HfO2 (Pca2₁) doped with Si at 6.25% of the cation sublattice (in-plane lattice fixed to the polar phase's (111) plane at +1% biaxial strain, most stable orientation of this phase, one Hf30Si2O64 special quasirandom structure) was studied in r2SCAN+rVV10, where its effective coordination number of Si equals 5.2, its mean bond length of Si equals 1.798 Å, its effective coordination number of Hf equals 6.3, its mean bond length of Hf equals 2.116 Å, its effective coordination number of O equals 3.1 and its mean bond length of O equals 2.081 Å.